Compound; Space group; Case; Method; Calculated bandgap energy [eV]; experiment
KMgSb; P4/nmm, tetragonal; -; r2SCANh; 2.15; -
bismuth iron garnet (Bi3Fe5O12); -; -; r2SCAN+U; 2.36; -
Rb2YBiS4; R-3m, rhombohedral; -; HSE06 hybrid DFT; 2.26; -
CaAs; P-62m; -; HSEsol; 0.40; -
RbOH·H2O; Cmc21; -; HSE06 hybrid DFT; 6.28; -
KAgTe; P63/mmc, hexagonal; -; r2SCAN+rVV10; 0.98; -
rock-salt RbCl; -; -; HSE06 hybrid DFT; 6.35; band gap = 8.5 eV (rock salt, mostly low-temperature values)
HgCd2AsAt3; Pmm2, orthorhombic; -; r2SCAN+rVV10; 0.93; -
Ta3C2S2; P-6m2, hexagonal; spin-unpolarized; DFT (PBE); 0.00; -
LiBeAlF6; P1, triclinic; -; r2SCAN meta-GGA; 8.47; -
Li3CaF5; Cmcm, orthorhombic; -; HSE06 hybrid DFT; 10.22; -
ZrTiC2; R-3m; -; r2SCAN meta-GGA; 0.00; -